{"formula": "strontium scandium ruthenium oxide SrScRuO6", "sg": "P312", "xc": "r2SCAN meta-GGA", "Drude plasma energy ħΩ_p [eV]": 0.37, "Fermi-surface rms average of v_F [×10⁵ m/s]": 0.59, "bulk resistivity × electron mean free path [×10⁻¹⁶ Ω m²]": 235, "smallest principal plasma frequency [eV]": 0.31, "plasma frequency along the direction where it is highest [eV]": 0.46, "ρ_0λ along the best axis [×10⁻¹⁶ Ω m²]": 161}
{"formula": "Ti-Fe-In compound Ti2FeIn", "sg": "P4/mmm", "xc": "r2SCAN meta-GGA", "Drude plasma energy ħΩ_p [eV]": 3.08, "Fermi-surface rms average of v_F [×10⁵ m/s]": 3.31, "bulk resistivity × electron mean free path [×10⁻¹⁶ Ω m²]": 18.2, "smallest principal plasma frequency [eV]": 2.34, "plasma frequency along the direction where it is highest [eV]": 3.39, "ρ_0λ along the best axis [×10⁻¹⁶ Ω m²]": 15.9}
{"formula": "vanadium selenide V2Se", "sg": "C2/m", "xc": "r2SCAN meta-GGA", "Drude plasma energy ħΩ_p [eV]": 1.41, "Fermi-surface rms average of v_F [×10⁵ m/s]": 1.55, "bulk resistivity × electron mean free path [×10⁻¹⁶ Ω m²]": 40.5, "smallest principal plasma frequency [eV]": 1.13, "plasma frequency along the direction where it is highest [eV]": 1.63, "ρ_0λ along the best axis [×10⁻¹⁶ Ω m²]": 30.2}
{"formula": "Ta3Rh3Pd2", "sg": "Pmmm", "xc": "r2SCAN meta-GGA", "Drude plasma energy ħΩ_p [eV]": 4.44, "Fermi-surface rms average of v_F [×10⁵ m/s]": 4.00, "bulk resistivity × electron mean free path [×10⁻¹⁶ Ω m²]": 11.4, "smallest principal plasma frequency [eV]": 3.51, "plasma frequency along the direction where it is highest [eV]": 4.99, "ρ_0λ along the best axis [×10⁻¹⁶ Ω m²]": 8.92}
{"formula": "Ir3Zn5", "sg": "I4/mmm", "xc": "r2SCAN meta-GGA", "Drude plasma energy ħΩ_p [eV]": 5.69, "Fermi-surface rms average of v_F [×10⁵ m/s]": 8.22, "bulk resistivity × electron mean free path [×10⁻¹⁶ Ω m²]": 12.9, "smallest principal plasma frequency [eV]": 5.15, "plasma frequency along the direction where it is highest [eV]": 5.95, "ρ_0λ along the best axis [×10⁻¹⁶ Ω m²]": 11.5}
{"formula": "sodium scandium chromium telluride Na3Sc3CrTe8", "sg": "R-3m", "xc": "r2SCAN+rVV10", "Drude plasma energy ħΩ_p [eV]": 2.09, "Fermi-surface rms average of v_F [×10⁵ m/s]": 5.47, "bulk resistivity × electron mean free path [×10⁻¹⁶ Ω m²]": 64.3, "smallest principal plasma frequency [eV]": 0.19, "plasma frequency along the direction where it is highest [eV]": 2.56, "ρ_0λ along the best axis [×10⁻¹⁶ Ω m²]": 43.0}
{"formula": "strontium copper titanium selenide Sr2CuTiSe5", "sg": "Cmc2_1", "xc": "r2SCAN meta-GGA", "Drude plasma energy ħΩ_p [eV]": 1.57, "Fermi-surface rms average of v_F [×10⁵ m/s]": 2.22, "bulk resistivity × electron mean free path [×10⁻¹⁶ Ω m²]": 46.6, "smallest principal plasma frequency [eV]": 0.73, "plasma frequency along the direction where it is highest [eV]": 2.28, "ρ_0λ along the best axis [×10⁻¹⁶ Ω m²]": 23.4}
{"formula": "Ag-Zn-Ga compound Ag5ZnGa4", "sg": "C2/m", "xc": "r2SCAN meta-GGA", "Drude plasma energy ħΩ_p [eV]": 6.42, "Fermi-surface rms average of v_F [×10⁵ m/s]": 9.85, "bulk resistivity × electron mean free path [×10⁻¹⁶ Ω m²]": 12.3, "smallest principal plasma frequency [eV]": 5.89, "plasma frequency along the direction where it is highest [eV]": 7.28, "ρ_0λ along the best axis [×10⁻¹⁶ Ω m²]": 9.97}
{"formula": "yttrium nickel telluride Y4NiTe3", "sg": "Cmmm", "xc": "r2SCAN+rVV10", "Drude plasma energy ħΩ_p [eV]": 1.58, "Fermi-surface rms average of v_F [×10⁵ m/s]": 2.43, "bulk resistivity × electron mean free path [×10⁻¹⁶ Ω m²]": 52.0, "smallest principal plasma frequency [eV]": 1.41, "plasma frequency along the direction where it is highest [eV]": 1.72, "ρ_0λ along the best axis [×10⁻¹⁶ Ω m²]": 48.8}
{"formula": "ordered LaSn0.5Ge0.5", "sg": "P2_1/m", "xc": "r2SCAN meta-GGA", "Drude plasma energy ħΩ_p [eV]": 2.80, "Fermi-surface rms average of v_F [×10⁵ m/s]": 3.52, "bulk resistivity × electron mean free path [×10⁻¹⁶ Ω m²]": 23.3, "smallest principal plasma frequency [eV]": 1.34, "plasma frequency along the direction where it is highest [eV]": 4.03, "ρ_0λ along the best axis [×10⁻¹⁶ Ω m²]": 11.1}
{"formula": "V6Mn5Ge", "sg": "Immm", "xc": "r2SCAN meta-GGA", "Drude plasma energy ħΩ_p [eV]": 3.53, "Fermi-surface rms average of v_F [×10⁵ m/s]": 3.06, "bulk resistivity × electron mean free path [×10⁻¹⁶ Ω m²]": 14.4, "smallest principal plasma frequency [eV]": 2.89, "plasma frequency along the direction where it is highest [eV]": 3.99, "ρ_0λ along the best axis [×10⁻¹⁶ Ω m²]": 11.8}
{"formula": "HfZrNi2Pd2In2", "sg": "P-4m2", "xc": "r2SCAN meta-GGA", "Drude plasma energy ħΩ_p [eV]": 4.11, "Fermi-surface rms average of v_F [×10⁵ m/s]": 4.00, "bulk resistivity × electron mean free path [×10⁻¹⁶ Ω m²]": 12.3, "smallest principal plasma frequency [eV]": 4.09, "plasma frequency along the direction where it is highest [eV]": 4.16, "ρ_0λ along the best axis [×10⁻¹⁶ Ω m²]": 12.3}
{"formula": "Zn2Ga4Sn", "sg": "C2/m", "xc": "r2SCAN meta-GGA", "Drude plasma energy ħΩ_p [eV]": 8.01, "Fermi-surface rms average of v_F [×10⁵ m/s]": 12.1, "bulk resistivity × electron mean free path [×10⁻¹⁶ Ω m²]": 9.71, "smallest principal plasma frequency [eV]": 7.46, "plasma frequency along the direction where it is highest [eV]": 8.38, "ρ_0λ along the best axis [×10⁻¹⁶ Ω m²]": 8.99}
{"formula": "zirconium cobalt silicide Zr3CoSi2", "sg": "Pnma", "xc": "r2SCAN meta-GGA", "Drude plasma energy ħΩ_p [eV]": 1.75, "Fermi-surface rms average of v_F [×10⁵ m/s]": 1.93, "bulk resistivity × electron mean free path [×10⁻¹⁶ Ω m²]": 33.6, "smallest principal plasma frequency [eV]": 1.27, "plasma frequency along the direction where it is highest [eV]": 2.32, "ρ_0λ along the best axis [×10⁻¹⁶ Ω m²]": 20.0}
{"formula": "Nd-Ni-In compound Nd5Ni6In11", "sg": "Cmmm", "xc": "r2SCAN meta-GGA", "Drude plasma energy ħΩ_p [eV]": 2.09, "Fermi-surface rms average of v_F [×10⁵ m/s]": 3.12, "bulk resistivity × electron mean free path [×10⁻¹⁶ Ω m²]": 38.5, "smallest principal plasma frequency [eV]": 1.28, "plasma frequency along the direction where it is highest [eV]": 3.04, "ρ_0λ along the best axis [×10⁻¹⁶ Ω m²]": 20.4}
{"formula": "Sr4Ag2N", "sg": "I4/mmm", "xc": "r2SCAN meta-GGA", "Drude plasma energy ħΩ_p [eV]": 2.69, "Fermi-surface rms average of v_F [×10⁵ m/s]": 4.42, "bulk resistivity × electron mean free path [×10⁻¹⁶ Ω m²]": 32.7, "smallest principal plasma frequency [eV]": 2.45, "plasma frequency along the direction where it is highest [eV]": 2.80, "ρ_0λ along the best axis [×10⁻¹⁶ Ω m²]": 31.6}
{"formula": "ordered TaGa1.5Al0.5", "sg": "C2/m", "xc": "r2SCAN meta-GGA", "Drude plasma energy ħΩ_p [eV]": 3.35, "Fermi-surface rms average of v_F [×10⁵ m/s]": 5.05, "bulk resistivity × electron mean free path [×10⁻¹⁶ Ω m²]": 23.8, "smallest principal plasma frequency [eV]": 1.97, "plasma frequency along the direction where it is highest [eV]": 4.22, "ρ_0λ along the best axis [×10⁻¹⁶ Ω m²]": 15.6}
{"formula": "Zr-Mo-Fe compound ZrMo2Fe9", "sg": "R-3m", "xc": "r2SCAN meta-GGA", "Drude plasma energy ħΩ_p [eV]": 2.64, "Fermi-surface rms average of v_F [×10⁵ m/s]": 2.63, "bulk resistivity × electron mean free path [×10⁻¹⁶ Ω m²]": 19.8, "smallest principal plasma frequency [eV]": 2.46, "plasma frequency along the direction where it is highest [eV]": 2.72, "ρ_0λ along the best axis [×10⁻¹⁶ Ω m²]": 18.2}
{"formula": "CaAlTeO6", "sg": "P-31c", "xc": "r2SCAN meta-GGA", "Drude plasma energy ħΩ_p [eV]": 1.00, "Fermi-surface rms average of v_F [×10⁵ m/s]": 0.94, "bulk resistivity × electron mean free path [×10⁻¹⁶ Ω m²]": 49.8, "smallest principal plasma frequency [eV]": 0.80, "plasma frequency along the direction where it is highest [eV]": 1.30, "ρ_0λ along the best axis [×10⁻¹⁶ Ω m²]": 30.0}
{"formula": "Ca2Pt3Ge5", "sg": "Cmc21", "xc": "r2SCAN meta-GGA", "Drude plasma energy ħΩ_p [eV]": 3.28, "Fermi-surface rms average of v_F [×10⁵ m/s]": 5.29, "bulk resistivity × electron mean free path [×10⁻¹⁶ Ω m²]": 25.4, "smallest principal plasma frequency [eV]": 1.84, "plasma frequency along the direction where it is highest [eV]": 4.76, "ρ_0λ along the best axis [×10⁻¹⁶ Ω m²]": 12.7}
{"formula": "Y-Sc-Ag compound YSc3Ag2", "sg": "Pmc2_1", "xc": "r2SCAN meta-GGA", "Drude plasma energy ħΩ_p [eV]": 1.57, "Fermi-surface rms average of v_F [×10⁵ m/s]": 1.90, "bulk resistivity × electron mean free path [×10⁻¹⁶ Ω m²]": 42.0, "smallest principal plasma frequency [eV]": 1.39, "plasma frequency along the direction where it is highest [eV]": 1.76, "ρ_0λ along the best axis [×10⁻¹⁶ Ω m²]": 36.2}
{"formula": "Y4AgInO", "sg": "Cmcm", "xc": "r2SCAN meta-GGA", "Drude plasma energy ħΩ_p [eV]": 1.00, "Fermi-surface rms average of v_F [×10⁵ m/s]": 2.40, "bulk resistivity × electron mean free path [×10⁻¹⁶ Ω m²]": 133, "smallest principal plasma frequency [eV]": 0.92, "plasma frequency along the direction where it is highest [eV]": 1.13, "ρ_0λ along the best axis [×10⁻¹⁶ Ω m²]": 102}
{"formula": "Zr4Nb2C3Sb3", "sg": "C2/c", "xc": "r2SCAN meta-GGA", "Drude plasma energy ħΩ_p [eV]": 3.39, "Fermi-surface rms average of v_F [×10⁵ m/s]": 3.96, "bulk resistivity × electron mean free path [×10⁻¹⁶ Ω m²]": 18.4, "smallest principal plasma frequency [eV]": 3.07, "plasma frequency along the direction where it is highest [eV]": 3.65, "ρ_0λ along the best axis [×10⁻¹⁶ Ω m²]": 15.6}
{"formula": "ScPd2In2", "sg": "R-3m", "xc": "r2SCAN meta-GGA", "Drude plasma energy ħΩ_p [eV]": 4.38, "Fermi-surface rms average of v_F [×10⁵ m/s]": 6.56, "bulk resistivity × electron mean free path [×10⁻¹⁶ Ω m²]": 17.7, "smallest principal plasma frequency [eV]": 3.78, "plasma frequency along the direction where it is highest [eV]": 4.65, "ρ_0λ along the best axis [×10⁻¹⁶ Ω m²]": 15.8}